compound  symmetry  theory  formation energy [eV/atom]  lab value
CuSb  P63/mmc  r2SCAN+rVV10  0.0  -
W$_{4}$Ge$_{3}$  C2/m  DFT (r2SCAN)  0.1  -
Hg$_{4}$PoS$_{3}$  P-43m  r2SCAN+rVV10  -0.1  -
GaNbO$_{3}$  Fd-3m  DFT (r2SCAN)  -2.2  -
Zn$_{2}$GeO$_{3}$  P2$_{1}$  DFT (r2SCAN)  -1.5  -
barium zirconium selenide (BaZrSe$_{3}$)  Pnma  r2SCAN+rVV10  -2.0  -
TiMn$_{3}$RuP$_{4}$  C2/m  r2SCAN+rVV10  -0.7  -
L10 FePd  P4/mmm  OFR2  0.0  -
SrZrSi  Pmmn  DFT (r2SCAN)  -0.6  -
zinc-blende tin monocarbide  -  r2SCAN+rVV10  0.7  -
Sc$_{2}$Ge$_{2}$Te$_{5}$  C2/m  r2SCAN+rVV10  -0.8  -
SrCrCoPdP$_{3}$  Pbcm  DFT (r2SCAN)  -0.7  -
titanium nickelide (TiNi)  P31m  DFT-PBEsol  -0.4  TiNi (phase not stated): formation enthalpy -66.53 kJ/mol, or -0.3448 eV/atom (298 K)
elemental bismuth (Bi)  I4/mcm  DFT-PBEsol  0.0  -
YScVO$_{4}$  Pnma  r2SCAN+U  -3.4  -
Ca4Y2Mn3Al9  P-3m1  DFT (r2SCAN)  -0.3  -
Ti$_{5}$FeSb$_{3}$  P6$_{3}$/mcm  DFT (r2SCAN)  -0.5  -
RbTlBiF6  P21/c  DFT (r2SCAN)  -2.5  -
Ti$_{8}$Si  P-3m1  DFT (r2SCAN)  -0.2  -
Ta6ReCo6  R-3m  DFT (r2SCAN)  -0.2  -
Mg2Mn2C3  C2/m  DFT (r2SCAN)  0.2  -
Sr3TaO5  R-3  DFT (r2SCAN)  -3.1  -
Ag$_{2}$ZrTiN$_{2}$S$_{2}$  Pm  r2SCANh  -1.2  -
Cu$_{2}$GeO$_{4}$  I4$_{1}$/a  r2SCAN+U  -1.2  -